UY2Rb3S6 in C2/m; r²SCAN+rVV10; formation energy per atom -2.0 eV atom⁻¹
ZnBaSb2 in P4/nmm; r²SCAN+rVV10; formation energy per atom -0.8 eV atom⁻¹
SrLaCuTe2S in Cmcm; r²SCAN+rVV10; formation energy per atom -1.6 eV atom⁻¹
CaMg2P2O8 in P-3; DFT-r2SCAN; formation energy per atom -2.9 eV atom⁻¹
Pu2RbS6 in Immm; r²SCAN+rVV10; formation energy per atom -1.6 eV atom⁻¹
ordered Ba0.5Ca0.5B6 in Fm-3m; DFT-r2SCAN; formation energy per atom -0.5 eV atom⁻¹
C20H16 in P-1; r²SCAN+rVV10; formation energy per atom 0.1 eV atom⁻¹
La6O8Se in R-3; DFT-r2SCAN; formation energy per atom -3.5 eV atom⁻¹
AgCu5La in Pnma; DFT-r2SCAN; formation energy per atom -0.1 eV atom⁻¹
Cm6HfO12 in R-3; DFT-r2SCAN; formation energy per atom -3.4 eV atom⁻¹
Au2AgLa in Pmmn; DFT-r2SCAN; formation energy per atom -0.6 eV atom⁻¹
ordered ZrI1.5Cl1.5 in Amm2; r²SCAN+rVV10; formation energy per atom -1.6 eV atom⁻¹
ZrSc2Rb2S6 in C2/m; r²SCAN+rVV10; formation energy per atom -2.0 eV atom⁻¹
Co2LiRb3Br8 in P-3m1; r²SCAN+U+rVV10; formation energy per atom -1.4 eV atom⁻¹
VCrMn2Se6 in R3; DFT-r2SCAN; formation energy per atom -0.8 eV atom⁻¹
Ce2OCl3 in C2/m; r²SCAN+U; formation energy per atom -3.0 eV atom⁻¹
RhCaAs2 in Pnma; DFT-r2SCAN; formation energy per atom -0.9 eV atom⁻¹
Zn3Co in P6_3/mmc; DFT-r2SCAN; formation energy per atom 0.0 eV atom⁻¹
HfFe6Zn6 in Immm; DFT-r2SCAN; formation energy per atom 0.0 eV atom⁻¹
Ir3Ni in Cmmm; DFT-r2SCAN; formation energy per atom 0.0 eV atom⁻¹
CuAgBaBr5 in C2/c; r²SCAN+rVV10; formation energy per atom -1.2 eV atom⁻¹
Al2La3Ge3 in Cmcm; DFT-r2SCAN; formation energy per atom -0.7 eV atom⁻¹
SnPt4Ni3 in I4/mmm; DFT-r2SCAN; formation energy per atom -0.2 eV atom⁻¹
VNb2Se6 in P-1; r²SCAN+rVV10; formation energy per atom -0.9 eV atom⁻¹
C19H11NO3 in P-1; r²SCAN+rVV10; formation energy per atom -0.1 eV atom⁻¹
InAgKBr6 in P312; r²SCAN+rVV10; formation energy per atom -0.9 eV atom⁻¹
MgK2RbBr5 in Immm; r²SCAN+rVV10; formation energy per atom -1.9 eV atom⁻¹
Zn3RuSc2 in P6_3/mmc; DFT-r2SCAN; formation energy per atom -0.4 eV atom⁻¹
Zn2LaAs2 in P-3m1; DFT-r2SCAN; formation energy per atom -0.8 eV atom⁻¹
ZnPdSrGe2 in I-4m2; DFT-r2SCAN; formation energy per atom -0.6 eV atom⁻¹
CuZr4C2N in R-3m; DFT-r2SCAN; formation energy per atom -1.0 eV atom⁻¹
NaSbBr2F4 in P4_2/m; DFT-r2SCAN; formation energy per atom -2.1 eV atom⁻¹